Calculated properties

With r2SCAN, we obtain for rhombohedral LaTi₄S₈ (#166) a magnetic moment per atom of 0.0 μB/atom.
With r2SCAN+rVV10, we obtain for cubic As₅Se₈ (#216) a lightness in the CIE L*a*b* color space of 71, a CIELAB a* of -2, a CIELAB b* of -8 and a CIELAB chroma of 8.
Calculations on orthorhombic Ca₂MnGaO₅ (#62) with r2SCAN+U yield a density of electronic states at ε_F of 0.056 per eV per atom.
Calculations on orthorhombic Sr₂MnRh₂ (#71) with r2SCAN yield a manganese 3d occupation number per atom of 5.5, a barycentre of the filled part of the Mn 3d band referenced to the Fermi energy of -3.20 eV, a rhodium 4d occupation number per atom of 8.8 and a barycentre of the filled part of the Rh 4d band referenced to the Fermi energy of -1.81 eV.
With HSE06, we obtain for PdVSe4 (Cm) a calculated band gap of 0.1 eV.
Calculations on trigonal KPuVBr₆ (#163) with r2SCAN+U+rVV10 yield a closest V–Br contact distance of 2.66 angstrom, a closest Pu–Br contact distance of 2.88 angstrom and a closest K–Br contact distance of 3.21 angstrom.
With r2SCAN, we obtain for monoclinic Ag₅BiS₅ (#12) a reflection dip wavelength λ_dip of 650 nm and a reflectivity at the dip of 24 %.
Calculations on hexagonal BaRu₂Ga₉ (#191) with r2SCAN yield a V_zz(Ba) of 0.04 ×10²¹ V/m², a V_zz(Ru) of 4.99 ×10²¹ V/m², an EFG asymmetry (Ru) of 0.00, a magnitude of the Ru quadrupole coupling constant of 55.5 MHz and a highest Ru NQR frequency of 16.7 MHz.
With r2SCAN, we obtain for orthorhombic La₄AuGe (#62) a closest La–Au contact distance of 3.04 angstrom and a closest La–Ge contact distance of 3.10 angstrom.
With r2SCAN, we obtain for Sc3Zr5N8 (R-3m) a reflection dip wavelength λ_dip of 460 nm and a reflectivity at the dip of 3 %.
With r2SCAN, we obtain for trigonal SrGaIrO₆ (#149) a mean atomic volume of 14 Å³/atom.
With r2SCAN+rVV10, we obtain for rhombohedral InSnSe₂ (#166) an avg. Bader charge (In) of 0.88 e, an avg. Bader charge (Sn) of 0.90 e and an avg. Bader charge (Se) of -0.89 e.